{"formula": "CuF₃", "sg": "C2/m", "case": "2D form, layer count 1", "xc": "rVV10", "magnetization M [μ_B/atom]": 0.50}
{"formula": "Fe5Sn", "sg": "P-3m1", "xc": "HISS", "magnetization M [μ_B/atom]": 2.36}
{"formula": "VTeI", "sg": "P2₁/m", "xc": "HSE06+D3", "magnetization M [μ_B/atom]": 0.67}
{"formula": "Cr₂Zr₃N₅(100) surface", "sg": "C2/m", "case": "film 13.1 angstroms in thickness", "xc": "HSE06", "magnetization M [μ_B/atom]": 0.59}
{"formula": "Cu₅Pt₄Co(100) surface", "sg": "P1̄", "case": "film 8.5 angstroms in thickness", "xc": "HSE06", "magnetization M [μ_B/atom]": 0.32}
{"formula": "Hf2MnFe3", "sg": "R-3m", "xc": "HSE06", "magnetization M [μ_B/atom]": 1.23}
{"formula": "NiPtFe₄", "sg": "Pmmm", "xc": "LDA", "magnetization M [μ_B/atom]": 1.90}
{"formula": "AmOCl", "sg": "P4/nmm", "case": "(100) surface, 9.9 Å film", "xc": "PBEsol", "magnetization M [μ_B/atom]": 2.00}